When monoclinic SbSBr in C2/m, No. 12 (2 GPa) is calculated with HSE06+D3, the a-axis lattice constant is 11.73 angstrom, the b-axis length is 3.878 angstrom, the unit-cell parameter c is 8.308 angstrom, the density ρ is 5.131 g/cc, the mean nearest-neighbor separation is 2.617 angstrom and the minimum distance from S to its nearest neighbors is 2.466 angstrom. Experiment gives SbSBr (Pnma) at ambient pressure a density of 4.94 g/cm³ (298 K, X-ray).
When orthorhombic ordered Sc0.5Al0.5N in Pmc21, No. 26 is calculated with DFT-PBEsol, the a-axis lattice constant is 3.397 angstrom, the b-axis length is 6.102 angstrom, the unit-cell parameter c is 4.517 angstrom, the density ρ is 3.546 g/cc, the mean nearest-neighbor separation is 1.937 angstrom and the minimum distance from Al to its nearest neighbors is 1.872 angstrom.